Simulation summary

monoclinic Pd5Cu2Au5 in C2/m
functional: r2SCAN meta-GGA
bare intraband plasma frequency ħω_p: 5.74 eV
minimum principal-axis bare plasma energy ħω_p,min: 5.25 eV
−Re(ε)/Im(ε) at a wavelength of 633 nm: 0.47
solar-weighted absorptance of an optically thick sample: 34 %
luminous transmittance of a 10 nm thick film: 29 %
hyperbolic window width: 0.00 eV

Nb2FeIn in P4/mmm
functional: r2SCAN meta-GGA
bare intraband plasma frequency ħω_p: 3.68 eV
lowest plasmon frequency: 15.54 eV
solar-weighted absorptance of an optically thick sample: 41 %
luminous transmittance of a 10 nm thick film: 18 %
mean interband ε″ (800–2500 nm): 42

hexagonal Pt2GaSb in P-6m2
functional: r2SCAN meta-GGA
bare intraband plasma frequency ħω_p: 6.96 eV
minimum principal-axis bare plasma energy ħω_p,min: 5.46 eV
lowest plasmon frequency: 15.58 eV
−Re(ε)/Im(ε) at a wavelength of 633 nm: 0.54
solar-weighted absorptance of an optically thick sample: 36 %
luminous transmittance of a 10 nm thick film: 32 %

monoclinic Ba4Au3 in C2/m
functional: r2SCAN meta-GGA
bare intraband plasma frequency ħω_p: 2.41 eV
minimum principal-axis bare plasma energy ħω_p,min: 2.07 eV
lowest plasmon frequency: 2.97 eV
width Δ(ħω) of the transparency band above the plasmon: 0.36 eV
−Re(ε)/Im(ε) at a wavelength of 633 nm: 1.1
solar-weighted absorptance of an optically thick sample: 41 %

monoclinic Ti5TaC3 in C2/m
functional: r2SCAN meta-GGA
bare intraband plasma frequency ħω_p: 3.37 eV
minimum principal-axis bare plasma energy ħω_p,min: 3.11 eV
lowest plasmon frequency: 16.91 eV
solar-weighted absorptance of an optically thick sample: 51 %
luminous transmittance of a 10 nm thick film: 29 %
hyperbolic window width: 0.00 eV

monoclinic HfZr2Se4 in C2/m
functional: r2SCAN meta-GGA
bare intraband plasma frequency ħω_p: 2.03 eV
minimum principal-axis bare plasma energy ħω_p,min: 1.24 eV
lowest plasmon frequency: 2.02 eV
width Δ(ħω) of the transparency band above the plasmon: 0.00 eV
solar-weighted absorptance of an optically thick sample: 58 %
luminous transmittance of a 10 nm thick film: 61 %

tetragonal ZrGeAs in P4/nmm
functional: r2SCAN meta-GGA
bare intraband plasma frequency ħω_p: 5.06 eV
minimum principal-axis bare plasma energy ħω_p,min: 2.34 eV
lowest plasmon frequency: 18.36 eV
solar-weighted absorptance of an optically thick sample: 47 %
luminous transmittance of a 10 nm thick film: 24 %
hyperbolic window width: 0.08 eV

tetragonal Ba3MgIn2 in P4/mmm
functional: r2SCAN meta-GGA
bare intraband plasma frequency ħω_p: 3.43 eV
minimum principal-axis bare plasma energy ħω_p,min: 2.84 eV
lowest plasmon frequency: 8.84 eV
−Re(ε)/Im(ε) at a wavelength of 633 nm: 0.65
solar-weighted absorptance of an optically thick sample: 38 %
luminous transmittance of a 10 nm thick film: 39 %

monoclinic Mg8Pd2In in C2/m
functional: r2SCAN meta-GGA
bare intraband plasma frequency ħω_p: 5.34 eV
minimum principal-axis bare plasma energy ħω_p,min: 4.98 eV
lowest plasmon frequency: 10.23 eV
−Re(ε)/Im(ε) at a wavelength of 633 nm: 1.7
solar-weighted absorptance of an optically thick sample: 18 %
luminous transmittance of a 10 nm thick film: 25 %

hexagonal La2Cu3Zn6 in P-62m
functional: r2SCAN meta-GGA
bare intraband plasma frequency ħω_p: 3.81 eV
minimum principal-axis bare plasma energy ħω_p,min: 3.39 eV
lowest plasmon frequency: 12.12 eV
−Re(ε)/Im(ε) at a wavelength of 633 nm: 0.78
solar-weighted absorptance of an optically thick sample: 31 %
luminous transmittance of a 10 nm thick film: 25 %

orthorhombic TiAuSi in Pnma
functional: r2SCAN meta-GGA
bare intraband plasma frequency ħω_p: 2.45 eV
minimum principal-axis bare plasma energy ħω_p,min: 2.16 eV
lowest plasmon frequency: 18.21 eV
solar-weighted absorptance of an optically thick sample: 48 %
luminous transmittance of a 10 nm thick film: 24 %
hyperbolic window width: 0.00 eV

TaRu5 in Cmmm
functional: r2SCAN meta-GGA
bare intraband plasma frequency ħω_p: 5.89 eV
minimum principal-axis bare plasma energy ħω_p,min: 5.03 eV
lowest plasmon frequency: 10.36 eV
−Re(ε)/Im(ε) at a wavelength of 633 nm: 0.15
solar-weighted absorptance of an optically thick sample: 29 %
luminous transmittance of a 10 nm thick film: 10 %

ScTi2P in Cmcm
functional: r2SCAN meta-GGA
bare intraband plasma frequency ħω_p: 2.35 eV
minimum principal-axis bare plasma energy ħω_p,min: 2.06 eV
lowest plasmon frequency: 17.72 eV
solar-weighted absorptance of an optically thick sample: 48 %
luminous transmittance of a 10 nm thick film: 32 %
hyperbolic window width: 0.00 eV

monoclinic Au3GaSb in P21/m
functional: r2SCAN meta-GGA
bare intraband plasma frequency ħω_p: 5.36 eV
minimum principal-axis bare plasma energy ħω_p,min: 3.59 eV
lowest plasmon frequency: 11.49 eV
−Re(ε)/Im(ε) at a wavelength of 633 nm: 0.37
solar-weighted absorptance of an optically thick sample: 32 %
luminous transmittance of a 10 nm thick film: 24 %

hexagonal LaAu2Al3 in P6/mmm
functional: r2SCAN meta-GGA
bare intraband plasma frequency ħω_p: 5.51 eV
minimum principal-axis bare plasma energy ħω_p,min: 5.25 eV
lowest plasmon frequency: 12.85 eV
−Re(ε)/Im(ε) at a wavelength of 633 nm: 0.10
solar-weighted absorptance of an optically thick sample: 36 %
luminous transmittance of a 10 nm thick film: 19 %

hexagonal Ti2Cu3Al in P63/mmc
functional: r2SCAN meta-GGA
bare intraband plasma frequency ħω_p: 3.98 eV
minimum principal-axis bare plasma energy ħω_p,min: 3.77 eV
lowest plasmon frequency: 14.97 eV
−Re(ε)/Im(ε) at a wavelength of 633 nm: 0.28
solar-weighted absorptance of an optically thick sample: 38 %
luminous transmittance of a 10 nm thick film: 25 %

hexagonal Ta2Fe3Al in P63/mmc
functional: r2SCAN meta-GGA
bare intraband plasma frequency ħω_p: 2.01 eV
minimum principal-axis bare plasma energy ħω_p,min: 1.89 eV
lowest plasmon frequency: 20.32 eV
−Re(ε)/Im(ε) at a wavelength of 633 nm: 0.09
solar-weighted absorptance of an optically thick sample: 39 %
luminous transmittance of a 10 nm thick film: 19 %

monoclinic Ca3Pd2Ag4 in C2/m
functional: r2SCAN meta-GGA
bare intraband plasma frequency ħω_p: 4.47 eV
minimum principal-axis bare plasma energy ħω_p,min: 4.10 eV
lowest plasmon frequency: 8.31 eV
−Re(ε)/Im(ε) at a wavelength of 633 nm: 1.0
solar-weighted absorptance of an optically thick sample: 34 %
luminous transmittance of a 10 nm thick film: 48 %

half-Heusler MgNiBi
functional: r2SCAN meta-GGA
bare intraband plasma frequency ħω_p: 5.67 eV
lowest plasmon frequency: 1.95 eV
width Δ(ħω) of the transparency band above the plasmon: 0.00 eV
solar-weighted absorptance of an optically thick sample: 46 %
luminous transmittance of a 10 nm thick film: 57 %
mean interband ε″ (800–2500 nm): 12

orthorhombic KLa4Te5 in Immm
functional: r²SCAN+rVV10
bare intraband plasma frequency ħω_p: 3.14 eV
minimum principal-axis bare plasma energy ħω_p,min: 2.01 eV
lowest plasmon frequency: 12.93 eV
solar-weighted absorptance of an optically thick sample: 66 %
luminous transmittance of a 10 nm thick film: 77 %
hyperbolic window width: 0.08 eV

Sc4CuIn3 in P4/mmm
functional: r2SCAN meta-GGA
bare intraband plasma frequency ħω_p: 3.49 eV
minimum principal-axis bare plasma energy ħω_p,min: 2.89 eV
lowest plasmon frequency: 12.89 eV
solar-weighted absorptance of an optically thick sample: 47 %
luminous transmittance of a 10 nm thick film: 26 %
hyperbolic window width: 0.00 eV

monoclinic La2PdGe in P21/m
functional: r2SCAN meta-GGA
bare intraband plasma frequency ħω_p: 1.80 eV
minimum principal-axis bare plasma energy ħω_p,min: 1.33 eV
lowest plasmon frequency: 11.95 eV
solar-weighted absorptance of an optically thick sample: 50 %
luminous transmittance of a 10 nm thick film: 29 %
hyperbolic window width: 0.00 eV

orthorhombic VCr3Mn4 in Pmmm
functional: r2SCAN meta-GGA
bare intraband plasma frequency ħω_p: 4.37 eV
minimum principal-axis bare plasma energy ħω_p,min: 3.89 eV
lowest plasmon frequency: 15.22 eV
solar-weighted absorptance of an optically thick sample: 50 %
luminous transmittance of a 10 nm thick film: 29 %
hyperbolic window width: 0.00 eV

LaPt2GeSi in P4/nmm
functional: r2SCAN meta-GGA
bare intraband plasma frequency ħω_p: 4.58 eV
minimum principal-axis bare plasma energy ħω_p,min: 1.82 eV
lowest plasmon frequency: 15.72 eV
−Re(ε)/Im(ε) at a wavelength of 633 nm: 0.30
solar-weighted absorptance of an optically thick sample: 42 %
luminous transmittance of a 10 nm thick film: 37 %